{"compound": "amorphous InGaZnO4", "system": "O atom (bonded to 1 In, 1 Ga and 2 Zn; 3.35 Å from the defect) at an O vacancy (charge +2; the missing O was bonded to 1 Ga and 2 Zn; nearest metals Zn at 2.2 Å, Ga at 2.5 Å, Zn at 2.8 Å, Ga at 3.1 Å and Ga at 3.5 Å)", "method": "r²SCAN", "remark": "such values missed their lab check; a learned potential made the glass", "¹⁷O QCC (C_Q) [MHz]": 4.67, "asymmetry parameter η of the electric field gradient tensor": 0.35}